First-principles data

- BiGeS4 (No. 18): r2SCAN+rVV10 atomic volume 25 Å^3/atom
- Hf2TiN4 (Pnma): r2SCAN meta-GGA atomic volume 11 Å^3/atom